crystal, symmetry, functional, result
vanadium dioxide (VO2), Cc, HSE, magnitude of the largest V magnetic moment within atomic spheres 0.80 μ_B
Cu2TlTeCl8, P-1, HSE, magnitude of the largest Cu magnetic moment within atomic spheres 0.34 μ_B; magnitude of the largest Cl magnetic moment within atomic spheres 0.11 μ_B
FeAgP2O7, P21/c, HSE, magnitude of the largest Fe magnetic moment within atomic spheres 4.09 μ_B
TiCrO3, P1, HSE, magnitude of the largest Cr magnetic moment within atomic spheres 2.45 μ_B; magnitude of the largest Ti magnetic moment within atomic spheres 0.65 μ_B
U3BiTl2O12, R-3m, HSE, magnitude of the largest Bi magnetic moment within atomic spheres 0.12 μ_B
CuRe2O8·4H2O, P-1, HSE, magnitude of the largest Cu magnetic moment within atomic spheres 0.80 μ_B
WNiYbNaO6, P21, HSE, magnitude of the largest Ni magnetic moment within atomic spheres 1.72 μ_B; magnitude of the largest Yb magnetic moment within atomic spheres 0.99 μ_B
RhAg3Cl8, C222, HSE, magnitude of the largest Ag magnetic moment within atomic spheres 0.39 μ_B; magnitude of the largest Cl magnetic moment within atomic spheres 0.16 μ_B
Cs2LiCr3F12, R-3m, HSE, magnitude of the largest Cr magnetic moment within atomic spheres 2.39 μ_B
K2NiZr2F12·6H2O, P21/c, HSE, magnitude of the largest Ni magnetic moment within atomic spheres 1.75 μ_B
libethenite-type cobalt hydroxyphosphate, -, HSE, magnitude of the largest Co magnetic moment within atomic spheres 2.61 μ_B
Rb3CaMn2Br9, P-3m1, HSE, magnitude of the largest Mn magnetic moment within atomic spheres 4.52 μ_B